formula; space group; case; method; remark; result
BiCoS; Pmn21; ε_biax = +1.5% in the (010) plane; DFT (PBEsol); -; "near-Fermi-level density of states (DOS, window half-width ≈ 0.2 eV) 0.457 states/eV per atom; elastic strain energy 4.525 meV atom⁻¹; average in-plane stress (tensile positive) 2.723 GPa"
rock-salt CTa; Fm-3m; ε_biax = -1.6% in the (110) plane; hybrid DFT (HSE06); -; "near-Fermi-level density of states (DOS, window half-width ≈ 0.2 eV) 0.246 states/eV per atom; average band velocity magnitude at EF 11.99 10⁵ m/s; average in-plane stress (tensile positive) -12.32 GPa"
Bi2Te3-type In2Te3; R-3m; +2.4% uniaxial strain along [0001], other dimensions held; LDA+SOC; -; near-Fermi-level density of states (DOS, window half-width ≈ 0.2 eV) 0.378 states/eV per atom
Sr2Y; I4/mmm; on the lattice of Sr2Ca; hybrid DFT (HSE06); doubtful; near-Fermi-level density of states (DOS, window half-width ≈ 0.2 eV) 1.450 states/eV per atom
CGe5Si2; P3m1; +0.75% strain applied along the [11-20] axis; DFT (PBEsol); -; "near-Fermi-level density of states (DOS, window half-width ≈ 0.2 eV) 0.089 states/eV per atom; elastic strain energy 0.418 meV atom⁻¹; longitudinal stress in uniaxial tension (+) or compression (−) 0.948 GPa"
IrPd3Cu4; P4/mmm; on the lattice of IrPd3Zn4; hybrid DFT (HSE06); -; near-Fermi-level density of states (DOS, window half-width ≈ 0.2 eV) 0.670 states/eV per atom
Cl3Pu; P63/m; ε_biax = +1.5% in the (0001) plane; hybrid DFT (HSE06); doubtful; "near-Fermi-level density of states (DOS, window half-width ≈ 0.2 eV) 0.716 states/eV per atom; electron spin polarization in an energy window around EF 100 %"
CaIr2SiGe; I4mm; +2% biaxial strain in the (100) plane; WC; -; "near-Fermi-level density of states (DOS, window half-width ≈ 0.2 eV) 0.290 states/eV per atom; elastic strain energy 10.04 meV atom⁻¹; average in-plane stress (tensile positive) 4.642 GPa"
GaPd2Sr; R-3m; -; DFT (PBEsol); -; "near-Fermi-level density of states (DOS, window half-width ≈ 0.2 eV) 0.471 states/eV per atom; average band velocity magnitude at EF 6.222 10⁵ m/s; arithmetic mean of the Voigt and Reuss shear moduli 26.15 GPa; E_VRH 68.94 GPa; elastic modulus C11 132.7 GPa; elastic modulus C12 62.04 GPa"
Sc3IrGa2Al3; P-62m; -; WC; -; near-Fermi-level density of states (DOS, window half-width ≈ 0.2 eV) 0.368 states/eV per atom
GdGe2MgPt; I-4m2; -; hybrid DFT (HSE06); -; "near-Fermi-level density of states (DOS, window half-width ≈ 0.2 eV) 0.175 states/eV per atom; electron spin polarization in an energy window around EF -11.12 %; largest atomic spin magnetic moment 7.128 Bohr magnetons"
CdLaY2; P4/mmm; -; DFT (r2SCAN); -; "near-Fermi-level density of states (DOS, window half-width ≈ 0.2 eV) 1.282 states/eV per atom; average band velocity magnitude at EF 2.651 10⁵ m/s; intraband plasma frequency ωp (isotropic average) 3.489 eV; in-plane Drude plasma frequency 3.766 eV; ħω_p,c 2.856 eV; orientationally averaged ρλ figure of merit 14.81 10⁻¹⁶ Ω m²"
ScSi2; Cmcm; lattice parameters set to ScGe2 values; SCAN+rVV10; -; near-Fermi-level density of states (DOS, window half-width ≈ 0.2 eV) 0.385 states/eV per atom
N4Ta3Zr; P-6m2; lattice parameters set to Ta3NbN4 values; LDA (VWN); -; near-Fermi-level density of states (DOS, window half-width ≈ 0.2 eV) 0.267 states/eV per atom
Sc2TeS; P63/mmc; -; DFT (PBEsol); -; "near-Fermi-level density of states (DOS, window half-width ≈ 0.2 eV) 0.316 states/eV per atom; arithmetic mean of the Voigt and Reuss shear moduli 53.79 GPa; E_VRH 134.6 GPa; elastic modulus C11 139.3 GPa; elastic modulus C12 57.26 GPa; elastic modulus C13 65.87 GPa"
AgAl2Ti; Fm-3m; -; WC; -; "near-Fermi-level density of states (DOS, window half-width ≈ 0.2 eV) 0.876 states/eV per atom; average band velocity magnitude at EF 2.756 10⁵ m/s"
CuRu5; P-62m; lattice parameters set to Ru5Pt values; r²SCAN+SOC; -; near-Fermi-level density of states (DOS, window half-width ≈ 0.2 eV) 0.897 states/eV per atom
Ag2LaZn; R-3m; -; WC; -; "near-Fermi-level density of states (DOS, window half-width ≈ 0.2 eV) 0.713 states/eV per atom; average band velocity magnitude at EF 4.937 10⁵ m/s"
AlGa2Pt2Zn2; R-3m; lattice parameters set to MgPt2Zn2Ga2 values; DFT (PBEsol); -; near-Fermi-level density of states (DOS, window half-width ≈ 0.2 eV) 0.329 states/eV per atom
Mg2Ga; P4/nmm; on the lattice of Mg2Si; DFT (LDA); -; near-Fermi-level density of states (DOS, window half-width ≈ 0.2 eV) 0.379 states/eV per atom
Cu3Ta; P63/mmc; -; DFT (LDA); -; near-Fermi-level density of states (DOS, window half-width ≈ 0.2 eV) 0.795 states/eV per atom
MgNZr3; Pmmm; 8 GPa; DFT (PBEsol); -; near-Fermi-level density of states (DOS, window half-width ≈ 0.2 eV) 0.605 states/eV per atom
Co2LaN2Sr; P-4m2; -; hybrid DFT (HSE06); doubtful: a missing or small moment may come from starting with too little spin, or none; "near-Fermi-level density of states (DOS, window half-width ≈ 0.2 eV) 0.311 states/eV per atom; arithmetic mean of the Voigt and Reuss shear moduli 54.36 GPa; E_VRH 142.7 GPa; elastic modulus C11 309.4 GPa; elastic modulus C12 44.67 GPa; elastic modulus C13 65.30 GPa"
LaNiSc2; P4/mmm; -; DFT (PBEsol); -; "near-Fermi-level density of states (DOS, window half-width ≈ 0.2 eV) 1.100 states/eV per atom; average band velocity magnitude at EF 3.118 10⁵ m/s; arithmetic mean of the Voigt and Reuss shear moduli 30.76 GPa; E_VRH 78.69 GPa; elastic modulus C11 117.3 GPa; elastic modulus C12 38.95 GPa"